Hf5TiN6 in C2/m by r2SCAN meta-GGA → average volume per atom 11 Å³/atom
Ca2IrPtZn in Imm2 by r2SCAN meta-GGA → stiffness matrix element C44 26.2 GPa, stiffness matrix element C55 51.5 GPa, stiffness matrix element C66 37.3 GPa
YFe5P3 in Pnma by r2SCAN meta-GGA (remark: metallic, and in good metals electrons carry most of the heat) → Pugh's ductility index (B/G) 1.75, compressional wave velocity 5.93 km s⁻¹, vt 3.38 km s⁻¹, mean sound speed 3.75 km s⁻¹, Debye temperature θD 471 K, κL,min 1.3 W/mK
Ag5ZnAl6 in Cmmm by r2SCAN meta-GGA → dNN(Ag–Al) 2.81 Å, dNN(Zn–Al) 2.82 Å, Ag–Ag nearest-neighbor distance 2.85 Å